Computed values

Task: estimate the r2SCAN result for Cu₃MnSe₂S₂ (C2).
Answer: Cu RMS displacement per axis at 298 K 0.139 Å, Mn RMS displacement per axis at 298 K 0.125 Å, Se RMS displacement per axis at 298 K 0.123 Å and S RMS displacement per axis at 298 K 0.125 Å

Q: What does r2SCAN give for AgHgAsS₃ (Cc)?
A: The Ag RMS displacement per axis at 298 K is 0.184 Å, the Hg RMS displacement per axis at 298 K is 0.177 Å, the As RMS displacement per axis at 298 K is 0.119 Å and the S RMS displacement per axis at 298 K is 0.124 Å.

Q: What does r2SCAN give for KAsO₃ (P2₁2₁2₁)?
A: The K RMS displacement per axis at 298 K is 0.158 Å, the As RMS displacement per axis at 298 K is 0.118 Å and the O RMS displacement per axis at 298 K is 0.171 Å.

Q: What does r2SCAN give for LaIrGe (I41md)?
A: The La RMS displacement per axis at 298 K is 0.099 Å, the Ir RMS displacement per axis at 298 K is 0.094 Å and the Ge RMS displacement per axis at 298 K is 0.091 Å.

Task: estimate the r2SCAN+rVV10 result for YAsS₃ (Ama2).
Answer: Y RMS displacement per axis at 298 K 0.107 Å, As RMS displacement per axis at 298 K 0.125 Å and S RMS displacement per axis at 298 K 0.141 Å

Q: What does r2SCAN+rVV10 give for Ba₃V₂S₇ (P6₃)?
A: The Ba RMS displacement per axis at 298 K is 0.122 Å, the V RMS displacement per axis at 298 K is 0.097 Å and the S RMS displacement per axis at 298 K is 0.117 Å.

Task: estimate the r2SCAN result for Ag₂HgSiSe₂S₂ (C2).
Answer: Ag RMS displacement per axis at 298 K 0.234 Å, Hg RMS displacement per axis at 298 K 0.192 Å, Si RMS displacement per axis at 298 K 0.108 Å, Se RMS displacement per axis at 298 K 0.152 Å and S RMS displacement per axis at 298 K 0.139 Å

Task: estimate the r2SCAN result for RbVO2(IO3)2 (P-1).
Answer: Rb RMS displacement per axis at 298 K 0.151 Å, V RMS displacement per axis at 298 K 0.110 Å, I RMS displacement per axis at 298 K 0.110 Å and O RMS displacement per axis at 298 K 0.140 Å